First-principles data

Compound	Space group	Case	Method	Remark	Electron affinity χ [eV]	experimental value
In2Te3	C2/m	2D form, 2-layer-thick film	rVV10	-	4.5	-
(11-20)-oriented ordered GaP0.2As0.6Sb0.2 surface	R3m	d_slab = 6.1 Å	HSE06 hybrid DFT	-	4.6	-
SnHfS4	Pmc21	2D form, 3-layer-thick film	r2SCAN+rVV10	-	6.2	-
(001)-oriented Sc2GeTe4 surface	P-1	d_slab = 19.2 Å	HSE03+SOC	-	4.6	-
(110)-oriented ZrPbF6 surface	Cmme	d_slab = 6.2 Å	HSE06 hybrid DFT	-	2.4	-
galena (PbS)	Fm-3m	(110) surface, 12.5 Å film	r2SCAN meta-GGA	-	3.3	PbS (Fm-3m): electron affinity 4.6 eV (300 K)
(100)-oriented ordered Sn0.25Ge0.75 surface	C2	slab thickness 16.7 Å, H-passivated	HSE06 hybrid DFT	-	3.7	-
(100)-oriented Sr4Sb2O surface	I4mm	d_slab = 4.9 Å	AM05	-	0.3	-
(11-20)-oriented ordered Ga0.25Al0.75As0.5Sb0.5 surface	P3m1	d_slab = 8.3 Å	MS1	-	3.7	-
(010)-oriented LuO2 surface	C2/m	d_slab = 5.3 Å	HSE06 hybrid DFT	-	1.4	-
HBiSe2O6	-	2D form	r2SCAN meta-GGA	doubtful	2.0	-
(110)-oriented HgGeSe surface	Pmn21	d_slab = 9.9 Å	HSE06 hybrid DFT	-	4.2	-
Bi5Sb7	-	slab cut parallel to the (010) plane, thickness ≈ 13 Å, indexed as {11-20} in the underlying hexagonal cell, P substituted for the outermost Sb	BEEF-vdW	-	4.5	-
MgSbSe2Br	-	slab cut parallel to the (110) plane, around 11 Å in thickness, indices relative to the ordered structure's axes	DFT (PBEsol)	-	4.2	-
(110)-oriented AgRbC2 surface	P4/mmm	d_slab = 18.9 Å	HISS	-	2.1	-
NaZnAsO4	I-4	(100) surface, 10.2 Å film	DFT-LDA	-	4.4	-